Computed values

Formula, Symmetry, Method, Result
MgRb2I4, "I4/mmm, #139", r²SCAN+rVV10, magnetization M 0.00 μ_B/atom
Os2CaB2, "I4/mmm, #139", DFT (PBE), computed band gap E_g 0.00 eV
Ni2In-type AlZr2, -, the RPA on formation and cohesion (on PBEsol's orbitals), atomisation energy per atom within the random phase approximation (RPA) 5.44 eV per atom
OH2I2, "Cm, #8", r²SCAN+D4, mass density 3.43 g/cm3; energy above the lowest-energy combination of other phases 95 meV/atom
K2CuBi, Cmcm, HSEsol, magnetization M 0.00 μ_B/atom
TlTaN2, I-42d, r²SCAN+rVV10, formation energy from the elements -0.68 eV per atom
Rh2EuP2, "I4/mmm, #139", DFT (r2SCAN), bulk elastic modulus 146 GPa
CoLi2O3, "Fdd2, #43", r²SCAN+U, volume 7.9 Å³ per atom